DFT results

[r2SCAN+rVV10] BOF (P2₁2₁2₁): density ρ = 2.23 g cm⁻³, formation energy with respect to competing phases = 14 meV atom⁻¹, E_coh per atom = 6.11 eV per atom
[r2SCAN+U] NiSnF₄ (Fdd2): net magnetization = 0.0 μ_B/atom
[HSEsol] Rb₂SnAs₂S₆ (P-3): theoretical band gap = 1.9 eV
[r2SCAN] CdS₂O₇ (P2₁/c): cell volume per atom = 17 Å³ per atom
[r2SCAN] Li₁₁N₄ (Pm): formation energy per atom = -0.4 eV per atom
[r2SCAN+U+rVV10] RbNiWCl₆ (P312): theoretical smallest direct band-gap energy E_g,dir = 2.52 eV
[r2SCAN] Li₄Mn₂AgAs₃ (Imm2): net magnetization = 0.0 μ_B/atom
[G₀W₀@r2SCAN] ilmenite-type LiAsO₃: minimum direct G0W0 band gap (r2SCAN starting point) = 7.13 eV, E_g,dir − E_g (G0W0 on r2SCAN) = 0.24 eV
[r2SCAN] NaGdHgO₃ (P2₁/m): incompressibility = 50 GPa
[r2SCAN] Sc₆ZnGaO₂ (Fm-3m): formation energy per atom = -1.6 eV per atom
[PBE] NaBH₄ (Cmc2₁): theoretical band gap = 6.2 eV
[r2SCAN+rVV10] CsAlTeS (Immm): formation energy per atom = -1.3 eV per atom
[r2SCAN+rVV10] CuScMoCl₇ (P-1): formation energy per atom = -1.6 eV per atom
[r2SCAN] NiI (P-3m1): cell volume per atom = 26 Å³ per atom
[r2SCAN] Fe₃CoP₂ (P2₁/m): net magnetization = 0.9 μ_B/atom
[HISS] BaZn2BiAs (Pnma): theoretical bandgap energy E_g from HISS = 0.38 eV, theoretical difference between the lowest direct and fundamental band gaps (E_dir − E_g) in HISS = 0.00 eV
[PBEsol, quasi-harmonic to first order] KLiMg2H6 (P-31m): direction-averaged linear CTE at 300 K from PBEsol = 21.3 ×10⁻⁶ K⁻¹, Grüneisen γ (PBEsol, 300 K) = 0.85, a-axis thermal expansion coefficient at 300 K (PBEsol) = 17.7 ×10⁻⁶ K⁻¹, b-axis coefficient of thermal expansion α_b at 300 K calculated with PBEsol = 17.7 ×10⁻⁶ K⁻¹, axial thermal expansivity in the c direction at 300 K from DFT-PBEsol = 28.3 ×10⁻⁶ K⁻¹
[r2SCAN] CaFeO(BO₃) (Cm): net magnetization = 0.0 μ_B/atom
[r2SCAN+rVV10] LaH₃ (Fm-3m): cell volume per atom = 11 Å³ per atom
[r2SCAN+rVV10] CsNaSnSe2 (Pnma): formation energy per atom = -1.1 eV per atom
[r2SCAN+rVV10] Rb₂HgGeTe₄ (I-42m): cell volume per atom = 35 Å³ per atom
[PBEsol] CsCuZn₂Se₃ (Ama2): net magnetization = 0.0 μ_B/atom
[r2SCAN with independent particles and HSE06's gap] Sr2PI2 (C2/m), gap: HSE06, wavelength: 589, thickness: 500: abs. coeff. (589 nm) = 1.64 per μm, maximum theoretical power conversion efficiency (PCE) of a solar absorber layer 500 nm thick = 18.6 %, high-frequency dielectric constant ε_∞ in the independent-particle approximation = 4.84
[r2SCAN] Zr₇Be₂Te₂ (Imm2): theoretical band gap = 0.0 eV